DFT results

compound, system, theory, ¹³C isotropic hyperfine parameter a_iso [MHz], dipolar ¹³C hyperfine coupling constant T (A∥ = a_iso + 2T) [MHz], Voronoi spin population of the atom [electrons]
4H-carborundum, "F–B complex (F_{i}–B_{C}), 4H polytype, charge +1, spin 1/2, on the quasi-cubic site of C, about Cs symmetry, nucleus: C with 4 Si at 1.84 to 1.91 Å, 2.92 Å from the atom with the most spin", PBEsol on HSE06 geometries, 18.4, 10.0, 0.095